Simulation summary

1. TiSi2O6 in C2, +1.2% uniaxial strain along [010]: rSCAN (remark: doubtful) mean electron effective mass 6.28 m_e
2. NaSc2BiO6 in R3: WC mean electron effective mass 0.66 m_e
3. Pb2ZnSn3S6 in C2/m, monoclinic: HSE06 mean electron effective mass 0.17 m_e
4. C8H16N2O8S2 in P-1, -1% uniaxial strain along [001]: r2SCAN+D3(BJ) (remark: doubtful) mean electron effective mass 3.99 m_e
5. GeH3Cl in Cmc21, orthorhombic, -2% equibiaxial strain in (001): HSE06+D3 mean electron effective mass 0.56 m_e
6. C6Al2Cl10N2S4 in P-1, triclinic, at 1 gigapascals: rVV10 (remark: doubtful) mean electron effective mass 1.70 m_e
7. CdNiO2 in Pmmm: r²SCAN mean electron effective mass 0.22 m_e
8. Th3P4-type Hf3N4, uniaxially strained by -1.2% along [111]: PBEsol mean electron effective mass 0.35 m_e